DFT results

* Nb2Ti2CN3 (P4/mmm), (110) surface plane, 4.3 Å film: SOGGA density of states within about 0.2 eV of the Fermi energy 0.616 states/eV per atom
* V2CoNiSi2 (R-3m), (11-20) surface, 5.7 Å film: DFT (PBEsol) density of states within about 0.2 eV of the Fermi energy 0.788 states/eV per atom, electron spin polarization in an energy window around E_F -18.66 %, largest on-site spin moment 1.590 μ_B
* Pd8SbTe2, slab model of the (100) surface, about 7 Å thick (on the ordered crystal's own axes), with Se for the outermost Te: MVS density of states within about 0.2 eV of the Fermi energy 0.344 states/eV per atom
* PtTaSe2Te2 (Pm), atomically thin sheet, 2 layers: rev-vdW-DF2 (remark: doubtful: the average over energy may be far from the value at the Fermi level itself, and can even change the other way) density of states within about 0.2 eV of the Fermi energy 0.566 states/eV per atom
* barium platinum silicide BaPtSi3 (I4mm), (100) surface plane, 11.0 Å film: DFT (PBEsol) density of states within about 0.2 eV of the Fermi energy 0.418 states/eV per atom
* intermetallic Ta2W9Mo (P-3m1), (10-10) surface plane, 11.6 Å film: SOGGA density of states within about 0.2 eV of the Fermi energy 0.598 states/eV per atom
* intermetallic BaCa2Mg2In2 (R-3m), (11-20) surface plane, 12.7 Å film: r2SCAN meta-GGA density of states within about 0.2 eV of the Fermi energy 0.710 states/eV per atom
* Sc3SiSe, slab model of the (100) surface, about 15 Å thick (on the ordered crystal's own axes), with Fe for the outermost Sc: r2SCAN meta-GGA density of states within about 0.2 eV of the Fermi energy 0.605 states/eV per atom, electron spin polarization in an energy window around E_F -5.00 %, largest on-site spin moment 2.354 μ_B
* intermetallic CrRh (Cmmm), (100) surface plane, 11.4 Å film: DFT (PBEsol) density of states within about 0.2 eV of the Fermi energy 1.374 states/eV per atom
* cobalt hafnium silicide Co2Hf3Si4 (C2/m): r2SCAN meta-GGA density of states within about 0.2 eV of the Fermi energy 0.524 states/eV per atom
* lithium carbide LiC12 (P6/mmm), atomically thin sheet, 1 layer: DFT-LDA density of states within about 0.2 eV of the Fermi energy 0.169 states/eV per atom
* intermetallic Y3Sc7 (C2/m), (010) surface plane, 7.0 Å film: HISS density of states within about 0.2 eV of the Fermi energy 1.337 states/eV per atom
* intermetallic Fe2Ir5Ni2, slab model of the (001) surface, about 11 Å thick (on the ordered crystal's own axes), with Mn for the outermost Fe: vdW-DF-C09 density of states within about 0.2 eV of the Fermi energy 1.215 states/eV per atom, electron spin polarization in an energy window around E_F 11.57 %, largest on-site spin moment 3.516 μ_B
* WCr, (001) film, about 12 Å thick, with Ta for the outermost W: HISS density of states within about 0.2 eV of the Fermi energy 0.581 states/eV per atom
* La2AsSb (P4/mmm), (110) surface plane, 15.7 Å film: r2SCAN meta-GGA density of states within about 0.2 eV of the Fermi energy 0.058 states/eV per atom
* calcium nickel oxide CaNiO3 (R-3c), (11-20) surface plane, 8.0 Å film: r2SCAN+rVV10 density of states within about 0.2 eV of the Fermi energy 0.493 states/eV per atom
* niobium aluminum boride Nb4AlB (P4/mcc), (101) surface plane, 7.7 Å film: HSE06 hybrid DFT density of states within about 0.2 eV of the Fermi energy 0.494 states/eV per atom
* intermetallic Mg4ZnGa (P4/mmm), (110) surface plane, 11.5 Å film: r2SCAN+rVV10 (remark: doubtful) density of states within about 0.2 eV of the Fermi energy 0.409 states/eV per atom
* Ti2NiAu (P4mm), (110) surface, 8.9 Å film: BEEF-vdW density of states within about 0.2 eV of the Fermi energy 0.812 states/eV per atom
* intermetallic Sc2PdGa3 (P6_3/mmc), (10-10) surface plane, 9.1 Å film: HSE06 hybrid DFT density of states within about 0.2 eV of the Fermi energy 0.330 states/eV per atom
* intermetallic TmAu2 (I4/mmm): r2SCAN meta-GGA density of states within about 0.2 eV of the Fermi energy 1.895 states/eV per atom, average Fermi velocity 1.418 10⁵ m/s, electron spin polarization in an energy window around E_F -81.36 %, largest on-site spin moment 1.523 μ_B
* intermetallic Ta5W4Cu (P4/mmm): HSE06 hybrid DFT density of states within about 0.2 eV of the Fermi energy 0.693 states/eV per atom
* nickel tin antimonide Ni2SnSb (Pmmn): DFT-LDA density of states within about 0.2 eV of the Fermi energy 0.526 states/eV per atom
* intermetallic Mg3Ir2PdIn3 (P-62m), (10-10) surface plane, 6.6 Å film: r2SCAN meta-GGA density of states within about 0.2 eV of the Fermi energy 0.427 states/eV per atom
* AgCo2NiF8, (010) film, about 10 Å thick (on the ordered crystal's own axes), with Br for the outermost F: HSE06 hybrid DFT density of states within about 0.2 eV of the Fermi energy 0.245 states/eV per atom, electron spin polarization in an energy window around E_F -80.50 %, largest on-site spin moment 3.010 μ_B
* intermetallic Ta10W (C2/m), (100) surface plane, 5.8 Å film: HSE06 hybrid DFT density of states within about 0.2 eV of the Fermi energy 0.665 states/eV per atom
* intermetallic AgCu3 (P4/mmm), (110) surface plane, 9.5 Å film: HSE06 hybrid DFT density of states within about 0.2 eV of the Fermi energy 0.218 states/eV per atom
* intermetallic Ru3Ga2Al (Cmmm), (010) surface plane, 6.3 Å film: HSE06 hybrid DFT density of states within about 0.2 eV of the Fermi energy 0.667 states/eV per atom
* scandium tantalum carbide Sc2Ta3C4 (C2/m): optB88-vdW density of states within about 0.2 eV of the Fermi energy 0.319 states/eV per atom
* tantalum aluminum silicide Ta4AlSi (I422): HSE06 hybrid DFT density of states within about 0.2 eV of the Fermi energy 0.463 states/eV per atom
* intermetallic Ti2Pt (I4/mmm): r2SCAN+SOC density of states within about 0.2 eV of the Fermi energy 0.540 states/eV per atom, average Fermi velocity 4.974 10⁵ m/s
* full-Heusler Co2CrGe, (110) surface plane, 4.0 Å film: DFT (PBEsol) density of states within about 0.2 eV of the Fermi energy 1.258 states/eV per atom, electron spin polarization in an energy window around E_F 43.79 %, largest on-site spin moment 2.161 μ_B